crystal & space group & case & functional & result & measured \\
\hline
ZrHf2S2Se4 & - & free-standing 2D crystal, under an in-plane biaxial strain of +2% & HSE06@PBE & electron affinity (EA) 4.59 eV & - \\
Cu3YTe3 & No. 148 & - & GGA-PBEsol & calculated band gap E_g 0.51 eV & Cu3YTe3 (trigonal, P-3): band gap 0.72 eV (thermal gap from conductivity) \\
Al2CuSiO6 & No. 187 & at a pressure of 3 GPa & revPBE & calculated band gap E_g 0.00 eV & - \\
ordered CdS0.5Se0.5 & No. 115 & - & GW (G0W0 from LDA) & calculated band gap E_g 1.45 eV & - \\